Simulation summary

the gas-phase reaction Hf(NMe2)3(Me-amd) → Hf(NMe2)2(Me-amd) + NMe2 (Me-amd: N,N'-dimethylacetamidinato) was studied in ωB97M(2)//PBE0-D3(BJ) (remark: not checked against measurements), where its bond dissociation energy at 298 K (as an enthalpy) equals 396.4 kJ/mol.